DFT results

Zn on Cu's site next to interstitial H in Cu2O in Pn-3m (in its lowest form at each charge) was studied in HSE (remark: the supercell may bias an open shell's anisotropy; not checked against measurements), where its transition level above the valence band top at a hydrostatic volume change of -1.5% (+1/0) equals 0.571 eV, its transition level above the valence band top at a hydrostatic volume change of +1.5% (+1/0) equals 0.570 eV, its transition level above the valence band top at -2% biaxial strain in the (001) plane in the most favourable orientation (+1/0) equals 0.499 eV, its transition level above the valence band top at +2% biaxial strain in the (001) plane in the most favourable orientation (+1/0) equals 0.468 eV, its transition level above the valence band top at -1% strain under uniaxial stress along [110] in the most favourable orientation (+1/0) equals 0.553 eV and its transition level above the valence band top at +1% strain under uniaxial stress along [110] in the most favourable orientation (+1/0) equals 0.556 eV.
Within HSE, a Zr-for-Al substitution paired with a C-for-O substitution (Zr_{Al}–C_{O}) in alpha-aluminum(III) oxide in R3̄c (lowest-energy structure taken separately for each charge) (remark: the supercell may bias an open shell's anisotropy; not checked against measurements) is found to have a transition level above the valence band top at a hydrostatic volume change of -1.5% (0/-1) of 4.594 eV, a transition level above the valence band top at a hydrostatic volume change of +1.5% (0/-1) of 4.496 eV, a transition level above the valence band top at -2% biaxial strain in the (001) plane (0/-1) of 4.631 eV, a transition level above the valence band top at +2% biaxial strain in the (001) plane (0/-1) of 4.253 eV, a transition level above the valence band top at -1% strain under uniaxial stress along [100] in the most favourable orientation (0/-1) of 4.560 eV and a transition level above the valence band top at +1% strain under uniaxial stress along [100] in the most favourable orientation (0/-1) of 4.493 eV.
Within HSE, a Be-for-Ga substitution paired with an As-for-N substitution (Be_{Ga}–As_{N}) in wurtzite gallium mononitride in P6₃mc (lowest-energy structure taken separately for each charge) (remark: not checked against measurements) is found to have a transition level above the valence band top at a hydrostatic volume change of -1.5% (+1/0) of 0.761 eV, a transition level above the valence band top at a hydrostatic volume change of +1.5% (+1/0) of 0.774 eV, a transition level above the valence band top at -2% biaxial strain in the (001) plane (+1/0) of 0.833 eV, a transition level above the valence band top at +2% biaxial strain in the (001) plane (+1/0) of 0.622 eV, a transition level above the valence band top at -1% strain under uniaxial stress along [100] in the most favourable orientation (+1/0) of 0.846 eV and a transition level above the valence band top at +1% strain under uniaxial stress along [100] in the most favourable orientation (+1/0) of 0.812 eV.
Within HSE, interstitial H paired with an Al-for-Si substitution (Hᵢ–Al_{Si}) in sinoite (disilicon dinitride oxide) (lowest-energy structure taken separately for each charge) (remark: the pair may not be bound; not checked against measurements) is found to have a transition level above the valence band top at a hydrostatic volume change of -1.5% (0/-2) of 4.789 eV, a transition level above the valence band top at a hydrostatic volume change of +1.5% (0/-2) of 4.686 eV, a transition level above the valence band top at -2% biaxial strain in the (001) plane (0/-2) of 4.842 eV, a transition level above the valence band top at -1% strain under uniaxial stress along [100] (0/-2) of 4.768 eV and a transition level above the valence band top at +1% strain under uniaxial stress along [100] (0/-2) of 4.701 eV.
A P-for-C substitution paired with a Mg-for-Si substitution (P_{C}–Mg_{Si}) in 4H-carborundum in P6₃mc (lowest-energy structure taken separately for each charge) was studied in HSE (remark: the spin is unsure; not checked against measurements), where its transition level above the valence band top at a hydrostatic volume change of -1.5% (+1/0) equals 0.514 eV, its transition level above the valence band top at a hydrostatic volume change of +1.5% (+1/0) equals 0.494 eV, its transition level above the valence band top at -2% biaxial strain in the (001) plane (+1/0) equals 0.453 eV, its transition level above the valence band top at +2% biaxial strain in the (001) plane (+1/0) equals 0.412 eV, its transition level above the valence band top at -1% strain under uniaxial stress along [100] in the most favourable orientation (+1/0) equals 0.434 eV and its transition level above the valence band top at +1% strain under uniaxial stress along [100] in the most favourable orientation (+1/0) equals 0.450 eV.
The Se self-interstitial (Seᵢ) in zinc-blende ZnSe (lowest-energy structure taken separately for each charge) was studied in HSE (remark: not checked against measurements), where its transition level above the valence band top at a hydrostatic volume change of -1.5% (+1/0) equals 0.399 eV, its transition level above the valence band top at a hydrostatic volume change of +1.5% (+1/0) equals 0.441 eV, its transition level above the valence band top at -2% biaxial strain in the (001) plane in the most favourable orientation (+1/0) equals 0.306 eV, its transition level above the valence band top at +2% biaxial strain in the (001) plane in the most favourable orientation (+1/0) equals 0.355 eV, its transition level above the valence band top at -1% strain under uniaxial stress along [110] in the most favourable orientation (+1/0) equals 0.371 eV and its transition level above the valence band top at +1% strain under uniaxial stress along [110] in the most favourable orientation (+1/0) equals 0.409 eV.
Within HSE, interstitial H paired with a S-for-As substitution (Hᵢ–S_{As}) in zinc-blende gallium monoarsenide in F4̄3m (lowest-energy structure taken separately for each charge) (remark: the pair may not be bound) is found to have a transition level above the valence band top at a hydrostatic volume change of -1.5% (+2/0) of 0.293 eV, a transition level above the valence band top at a hydrostatic volume change of +1.5% (+2/0) of 0.357 eV, a transition level above the valence band top at -2% biaxial strain in the (001) plane in the most favourable orientation (+2/0) of 0.203 eV, a transition level above the valence band top at +2% biaxial strain in the (001) plane in the most favourable orientation (+2/0) of 0.245 eV, a transition level above the valence band top at -1% strain under uniaxial stress along [110] in the most favourable orientation (+2/0) of 0.257 eV and a transition level above the valence band top at +1% strain under uniaxial stress along [110] in the most favourable orientation (+2/0) of 0.306 eV.
Within HSE, Nb on Hf's site next to interstitial F in monoclinic HfO2 in P21/c (in its lowest form at each charge) (remark: the supercell may bias an open shell's anisotropy; not checked against measurements) is found to have a transition level above the valence band top at a hydrostatic volume change of -1.5% (+1/0) of 1.067 eV, a transition level above the valence band top at a hydrostatic volume change of +1.5% (+1/0) of 0.973 eV, a transition level above the valence band top at -2% biaxial strain in the (001) plane (+1/0) of 0.971 eV, a transition level above the valence band top at +2% biaxial strain in the (001) plane (+1/0) of 1.056 eV, a transition level above the valence band top at -1% strain under uniaxial stress along [100] (+1/0) of 1.043 eV and a transition level above the valence band top at +1% strain under uniaxial stress along [100] (+1/0) of 0.962 eV.
Within HSE, a Ti-for-Hf substitution paired with a B-for-Si substitution (Ti_{Hf}–B_{Si}) in HfSiO₄ (hafnium(IV) silicate) in I4₁/amd (lowest-energy structure taken separately for each charge) (remark: the pair may not be bound; the supercell may bias an open shell's anisotropy; not checked against measurements) is found to have a transition level above the valence band top at a hydrostatic volume change of -1.5% (-2/-3) of 6.637 eV, a transition level above the valence band top at a hydrostatic volume change of +1.5% (-2/-3) of 6.304 eV, a transition level above the valence band top at -2% biaxial strain in the (001) plane (-2/-3) of 6.687 eV, a transition level above the valence band top at +2% biaxial strain in the (001) plane (-2/-3) of 6.249 eV, a transition level above the valence band top at -1% strain under uniaxial stress along [100] in the most favourable orientation (-2/-3) of 6.509 eV and a transition level above the valence band top at +1% strain under uniaxial stress along [100] in the most favourable orientation (-2/-3) of 6.405 eV.